Simulation summary

| formula | symmetry | case | functional | remark | result | measured |
|---|---|---|---|---|---|---|
| NiNb2S4Se2 | C2/m, monoclinic | [001]–[010] shear strain: +1.2% | r2SCAN+D3(BJ) | - | mean distance to the nearest neighbour 2.341 Å; shortest distance from S to its first shell of neighbours 2.173 Å; longest distance from S to its first shell of neighbours 2.599 Å | - |
| ZnNbVO6 | Cm | +2% uniaxial strain along [100], other dimensions held | DFT-HSE06 | - | mean distance to the nearest neighbour 1.796 Å; shortest distance from O to its first shell of neighbours 1.604 Å; longest distance from O to its first shell of neighbours 2.087 Å | - |
| Nb2MnIn | P4/mmm, tetragonal | -1.5% biaxial strain in (001), no Poisson relaxation | DFT-r2SCAN | - | mean distance to the nearest neighbour 2.669 Å; shortest distance from In to its first shell of neighbours 2.911 Å; longest distance from In to its first shell of neighbours 3.103 Å | - |
| FeRh4AuGa2 | P4/mmm, tetragonal | in the FeRh4CuGa2 lattice | DFT-r2SCAN | - | mean distance to the nearest neighbour 2.560 Å; mean distance from the Au site to its 8 nearest neighbours 2.630 Å | - |
| Cu2MoSe4 | I-42m, tetragonal | [100]–[001] shear strain: +2.4% | r2SCAN+rVV10 | - | mean distance to the nearest neighbour 2.375 Å; shortest distance from Mo to its first shell of neighbours 2.364 Å; longest distance from Mo to its first shell of neighbours 2.365 Å | - |
| ordered InBr0.5I0.5 | - | freestanding sheet | DFT-r2SCAN | - | mean distance to the nearest neighbour 3.049 Å; height between the outermost atoms 6.258 Å; lattice constant a 4.265 Å; mean distance from the In site to its 7 nearest neighbours 3.472 Å | - |
| ZrPd2Sb | P63/mmc, hexagonal | in the ZrNi2Sb lattice | DFT-r2SCAN | - | mean distance to the nearest neighbour 2.595 Å; mean distance from the Pd site to its 11 nearest neighbours 2.723 Å | - |
| Sn3As2Se3Te3 | C2/m, monoclinic | in the Sn3Sb2Se3Te3 lattice | DFT-r2SCAN | - | mean distance to the nearest neighbour 2.789 Å; mean distance from the As site to its 6 nearest neighbours 2.974 Å | - |
| C4H5NO4Se | P-1, triclinic | uniaxially strained by +2.4% along [010], zero transverse strain | rVV10 | - | mean distance to the nearest neighbour 1.253 Å; shortest distance from O to its first shell of neighbours 1.248 Å; longest distance from O to its first shell of neighbours 1.635 Å | - |
| ZrCr2MnO8 | Cm, monoclinic | in the TiCr2MnO8 lattice | DFT-r2SCAN | - | mean distance to the nearest neighbour 1.802 Å; mean distance from the Zr site to its 6 nearest neighbours 2.026 Å | - |
| α-SrAl2O4 | - | -1.5% biaxial strain in (010), no Poisson relaxation | DFT-r2SCAN | - | mean distance to the nearest neighbour 1.851 Å; shortest distance from O to its first shell of neighbours 1.731 Å; longest distance from O to its first shell of neighbours 1.764 Å | - |
| n = 2 Ruddlesden–Popper Sr3Ti2O7 | - | +1.5% biaxial strain in (100), no Poisson relaxation | DFT-HSE06 | - | mean distance to the nearest neighbour 2.130 Å; shortest distance from Sr to its first shell of neighbours 2.566 Å; longest distance from Sr to its first shell of neighbours 2.797 Å | - |
| beta-oxygen (O) | - | - | r2SCAN+D3(BJ) | doubtful | mean distance to the nearest neighbour 1.207 Å; lattice constant a 3.354 Å; lattice constant c 11.23 Å; shortest distance from O to another atom 1.207 Å | a = 3.307, c = 11.256 Å (β) |
| L12 VPd3 | - | +1% biaxial strain in (001), no Poisson relaxation | DFT-r2SCAN | - | mean distance to the nearest neighbour 2.755 Å; shortest distance from V to its first shell of neighbours 2.755 Å; longest distance from V to its first shell of neighbours 2.769 Å | - |
| BaCrF6 | Fm-3m, cubic | in the SrCrF6 lattice | DFT-r2SCAN | - | mean distance to the nearest neighbour 1.873 Å; mean distance from the Ba site to its 6 nearest neighbours 2.439 Å | - |
| CaBr2 | R-3m, rhombohedral | in the SrBr2 lattice | r2SCAN+rVV10 | - | mean distance to the nearest neighbour 2.991 Å; mean distance from the Ca site to its 6 nearest neighbours 2.993 Å | - |
| RuCoNiCu2Al5 | Amm2, orthorhombic | uniaxially strained by -3.6% along [001], zero transverse strain | DFT-PBEsol | - | mean distance to the nearest neighbour 2.448 Å; shortest distance from Co to its first shell of neighbours 2.396 Å; longest distance from Co to its first shell of neighbours 2.975 Å | - |
| TaMoRu3Co3 | P-4m2, tetragonal | [100]–[001] shear strain: +2.25% | DFT-r2SCAN | - | mean distance to the nearest neighbour 2.596 Å; shortest distance from Ta to its first shell of neighbours 2.590 Å; longest distance from Ta to its first shell of neighbours 2.663 Å | - |
| Cr6InSi | Pm-3, cubic | +2% biaxial strain in (001), no Poisson relaxation | DFT-r2SCAN | - | mean distance to the nearest neighbour 2.116 Å; shortest distance from Si to its first shell of neighbours 2.523 Å; longest distance from Si to its first shell of neighbours 2.559 Å | - |
| monoclinic Ga2S3 | - | [001]–[010] shear strain: +2.25% | DFT-HSE06 | - | mean distance to the nearest neighbour 2.245 Å; shortest distance from S to its first shell of neighbours 2.198 Å; longest distance from S to its first shell of neighbours 2.340 Å | - |
| Cs3RbRhO4 | Cm, monoclinic | [010]–[100] shear strain: +5.4% | DFT-r2SCAN | - | mean distance to the nearest neighbour 2.353 Å; shortest distance from Rh to its first shell of neighbours 1.914 Å; longest distance from Rh to its first shell of neighbours 1.923 Å | - |
| Al5SiTe4 | I4/m, tetragonal | in the Sc5SiTe4 lattice | DFT-r2SCAN | - | mean distance to the nearest neighbour 2.726 Å; mean distance from the Al site to its 6 nearest neighbours 2.924 Å | - |
| ordered Ag2Sn0.5Si0.5S3 | Cm, monoclinic | [100]–[010] shear strain: +4.5% | DFT-HSE06 | - | mean distance to the nearest neighbour 2.328 Å; shortest distance from S to its first shell of neighbours 2.087 Å | - |
| ordered Mg1.5Zn0.5PbS2Se | P1, triclinic | in the Mg3ZnCd2S4Se2 lattice | DFT-PBEsol | - | mean distance to the nearest neighbour 2.437 Å; mean distance from the Pb site to its 4 nearest neighbours 2.872 Å | - |